Calculated properties

K2TiNbO6 (Fm-3m)
functional: MACE-MPA-0 (machine-learned potential)
longitudinal speed of sound in a polycrystal: 8.139 km/s
transverse speed of sound in a polycrystal: 4.602 km/s
elastic Debye temperature: 649.4 K